Calculated properties

compound, system, functional, remark, zinc-67 isotropic hyperfine constant [MHz], principal ⁶⁷Zn hyperfine coupling constant of smallest magnitude [MHz], ⁶⁷Zn hyperfine tensor eigenvalue of second-largest magnitude [MHz], ⁶⁷Zn hyperfine principal value (largest in magnitude) [MHz]
amorphous Ga-Zn-O with Ga:Zn = 1:5, "Zn atom (neighbours O at 1.89, 1.93, 1.94 and 2.02 Å; nearest metal Ga at 2.95 Å; 3.18 Å from the defect) at an O vacancy (charge +1; the missing O was bonded to 2 Ga and 1 Zn; nearest metals Ga at 1.4 Å, Ga at 1.7 Å, Zn at 2.6 Å, Zn at 3.1 Å and Zn at 3.2 Å)", LAK on r2SCAN geometries, not checked against measurements; a learned potential made the glass; the structure isn't a minimum in HSE06; the isotropic part lacks core polarization; this form is never the stable one in HSE06, -5.4, -5.2, -5.4, -5.5
amorphous In-Ga-Zn oxide (In:Ga:Zn = 2:1:3), "Zn atom (neighbours O at 1.89, 1.89 and 1.94 Å; nearest metal Zn at 2.94 Å; 2.18 Å from the defect) at an O vacancy (charge +1; the missing O was bonded to 1 In, 1 Ga and 1 Zn; nearest metals Ga at 2.0 Å, Zn at 2.2 Å, In at 2.3 Å, In at 2.9 Å and Zn at 3.2 Å)", HSE06 on r2SCAN geometries, not checked against measurements; a learned potential made the glass; the isotropic part lacks core polarization; this form is never the stable one in HSE06, 16.7, 13.1, 14.3, 22.9